DFT results

At the HSE level, Ge substituting for As in a sheet of AsP (with 12.5% germanium) shows a calculated gap between filled and empty levels of 1.189 eV, a net spin moment of the cell of 1 μB and a largest spin moment on one atom of 0.214 μB.